DFT results

InAlPAs (space group Pmn21), (100) surface, 8.2 Å film
functional: DFT (PBEsol)
E<sub>vac</sub> − E<sub>VBM</sub>: 5.40 eV

sodium gallate, thin (010)-oriented layer, about 7 Å thick, with Cu for the outermost Na
functional: DFT (PBEsol)
E<sub>vac</sub> − E<sub>VBM</sub>: 5.72 eV

In<sub>3</sub>GaTeSe<sub>3</sub> (space group Pm), atomically thin sheet, 2 layers
functional: r2SCAN+D3(BJ)
remark: doubtful
E<sub>vac</sub> − E<sub>VBM</sub>: 5.39 eV

ScCuOS (space group R-3m), (11-20)-oriented surface, 9.0 Å film
functional: HISS
E<sub>vac</sub> − E<sub>VBM</sub>: 5.91 eV

Rb<sub>2</sub>HOBr (space group P2<sub>1</sub>/m), (010)-oriented surface, 8.8 Å film
functional: HISS
E<sub>vac</sub> − E<sub>VBM</sub>: 6.45 eV

chromium sulfide chloride (space group Pmmn), atomically thin sheet, 1 layer
functional: HLE17
E<sub>vac</sub> − E<sub>VBM</sub>: 8.60 eV

Al<sub>5</sub>P<sub>3</sub>Sb<sub>2</sub> (space group Imm2), (100)-oriented surface, 4.1 Å film
functional: hybrid DFT (HSE06)
E<sub>vac</sub> − E<sub>VBM</sub>: 6.12 eV

rubidium antimonide RbSb (space group P2<sub>1</sub>2<sub>1</sub>2<sub>1</sub>), (001)-oriented surface, 12.7 Å film
functional: DFT (PBEsol)
E<sub>vac</sub> − E<sub>VBM</sub>: 2.29 eV

Cu2FeAlO4 (space group P-3m1), (10-10) surface, 4.9 Å film
functional: r2SCAN+rVV10
E<sub>vac</sub> − E<sub>VBM</sub>: 4.99 eV

bismuth telluride BiTe<sub>2</sub> (space group C2/m), atomically thin sheet, 1 layer
functional: r2SCAN+rVV10
E<sub>vac</sub> − E<sub>VBM</sub>: 5.10 eV

zinc bismuth fluoride ZnBi<sub>2</sub>F<sub>12</sub>, O substitutional on F (OF) (site 2 of 6) in a sheet, 2.78% O
functional: DFT-LDA
E<sub>vac</sub> − E<sub>VBM</sub>: 9.60 eV

Ge<sub>3</sub>SeTe<sub>2</sub> (space group P3m1), (11-20)-oriented surface, 4.1 Å film
functional: LAK
E<sub>vac</sub> − E<sub>VBM</sub>: 4.93 eV